Crystal, Space group, System, Theory, Median mean free path (MFP) of heat-conducting phonons [nm], v_median of heat-carrying phonons [km/s], Median τ of heat-carrying phonons [ps]
monoclinic Ga4SnO8, C2/m, 300 K, r2SCAN, 56, 3.3, 16
Sr4CrMoO8, C2/m, at 300 K, r²SCAN+U, 36, 3.5, 8.8